First-principles data

Task: estimate the r²SCAN result for Sc5As2Te2 (Cmce).
Answer: logarithmic volume derivative of the magnetic moment 4.22 and bulk modulus of elasticity 70.5 GPa

Task: estimate the r²SCAN result for Pu2Pd2In (No. 127).
Answer: DOS(EF) (with SOC) 1.09 per eV per atom